formula & theory & result \\
\hline
Fm$\bar{3}$m MgO (100) deposited on Pnma MoO$_{3}$ (100) & r2SCAN+rVV10 & W$_{sep}$ 0.306 J/m^2; minimum interfacial distance 2.33 Å; dipole-induced potential shift at the interface -1.32 eV \\
Fm$\bar{3}$m LiF (100) on a P4/nmm BiOCl (001) substrate & r2SCAN+rVV10 with HSE06 band edges & barrier height for holes going from LiF to BiOCl -1.03 eV; barrier height for electrons going from BiOCl to LiF 7.45 eV \\
P$\bar{3}$m1 MgBr$_{2}$ (0001) on a P$\bar{3}$m1 SrMg$_{2}$As$_{2}$ (0001) substrate & r2SCAN+rVV10 with HSE06 band edges & barrier height for holes going from MgBr$_{2}$ to SrMg$_{2}$As$_{2}$ -4.05 eV; barrier height for electrons going from SrMg$_{2}$As$_{2}$ to MgBr$_{2}$ -0.453 eV \\
4H SiC (0001)B on a P6$_{3}$mc AlN (0001)A substrate, coincidence cell 3 & r2SCAN+rVV10 with HSE06 band edges & barrier height for holes going from SiC to AlN 1.06 eV; barrier height for electrons going from AlN to SiC -1.44 eV \\
C2/m Al$_{2}$O$_{3}$ (100) on a F$\bar{4}$3m SiGe (110) substrate, coincidence cell 2 & r2SCAN+rVV10 with HSE06 band edges & barrier height for holes going from Al$_{2}$O$_{3}$ to SiGe -3.02 eV; barrier height for electrons going from SiGe to Al$_{2}$O$_{3}$ 2.61 eV \\
aluminum containing dissolved potassium at 850 kelvin & DFT (r2SCAN) & grain-boundary segregation free energy ΔG$_{seg}$ -1.72 eV; segregation energy at the most favourable site -2.53 eV; solute-induced volume change ΔV per solute atom 22.2 Å³ \\
Fm$\bar{3}$m Mg$_{2}$Si (111) deposited on Fm$\bar{3}$m Mg$_{2}$Ge (111) & r2SCAN+rVV10 & W$_{sep}$ 1.52 J/m^2; minimum interfacial distance 2.73 Å; dipole-induced potential shift at the interface -0.0463 eV \\
Im-3m Mo(111) on Fm-3m BaF2(111) & r2SCAN+rVV10 & minimum interfacial distance 2.13 Å; dipole-induced potential shift at the interface 1.51 eV \\
P6$_{3}$mc BeO (11$\bar{2}$0) deposited on P$\bar{3}$m1 SrMg$_{2}$Sb$_{2}$ (10$\bar{1}$1) & r2SCAN+rVV10 & W$_{sep}$ 0.340 J/m^2; minimum interfacial distance 2.29 Å; dipole-induced potential shift at the interface -0.490 eV \\
R$\bar{3}$m CdCl$_{2}$ (0001) on a P$\bar{4}$m2 HgCdTe$_{2}$ (001) [zincblende (100)] substrate & r2SCAN+rVV10 with HSE06 band edges & barrier height for holes going from CdCl$_{2}$ to HgCdTe$_{2}$ -3.83 eV; barrier height for electrons going from HgCdTe$_{2}$ to CdCl$_{2}$ 0.594 eV \\
I4/mmm NbGa$_{3}$ (101) deposited on Fm$\bar{3}$m CaO (100), coincidence cell 2 & r2SCAN+rVV10 & minimum interfacial distance 1.90 Å; dipole-induced potential shift at the interface 2.28 eV \\
P3$_{1}$21 GaPO$_{4}$ (10$\bar{1}$0) deposited on P3$_{1}$21 GeO$_{2}$ (10$\bar{1}$0), coincidence cell 2 & r2SCAN+rVV10 & minimum interfacial distance 1.77 Å \\